Simulation summary

When a Sc–Si defect pair (Sc_Hf–Si_Hf) in baddeleyite-type HfO2 (q = -2, S = 1/2, approximately C1 symmetry) is calculated with DD-PBE0 on HSE06 geometries, the spin population summed over all Hf atoms is 0.04 electrons, the spin population summed over all O atoms is 0.35 electrons, the spin population summed over all Sc atoms is 0.00 electrons and the spin population summed over all Si atoms is 0.61 electrons.
When one impact of a neutral 25 eV Ar atom on bare (100) face of Cu (normal incidence, aimed 0.1 Å from the topmost Cu atom, impact parameters 0.10 Å to top-layer Cu and 1.69 Å to Cu lying 1.8 Å below the top, slab temperature 0 K, depth measured from the topmost host atom (negative above it)) is calculated with r2SCAN molecular dynamics (remark: one trajectory, not a mean), the nearest-neighbor distance dNN of the projectile at 1.2 fs is 3.97 Å, the nearest-neighbor distance dNN of the projectile at 7.1 fs is 3.32 Å, the nearest-neighbor distance dNN of the projectile at 13 fs is 2.67 Å, the nearest-neighbor distance dNN of the projectile at 19 fs is 2.03 Å, the nearest-neighbor distance dNN of the projectile at 25.5 fs is 1.44 Å and the nearest-neighbor distance dNN of the projectile at 27 fs is 1.38 Å.
When the C adatom on single-layer 1T-PtSe2 is calculated with r2SCAN+rVV10 (remark: the adatom is metastable, as it's lower once it enters or rearranges the surface), the nearest-neighbour distance to Se at the preferred adsorption site is 1.80 Å, the adsorption height at the most stable site, measured from the clean surface's topmost atom is 0.13 Å and the unsigned Hirshfeld spin moment of the adatom in its ground-state adsorption site is 0.00 μB.
When Ge on Al's site next to Y on Al's site in wurtzite AlN (P63mc) (charge 0, spin 1/2, about C1 symmetry, nucleus: Al with 4 N at 1.87 to 1.89 Å, 3.17 Å from the atom with the most spin) is calculated with PBEsol on HSE06 geometries (remark: this charge is never the stable one; the isotropic part lacks core polarization), the isotropic ²⁷Al HFCC is 32.0 MHz and the ²⁷Al dipolar hyperfine coupling b (A∥ = a_iso + 2b) is 2.07 MHz.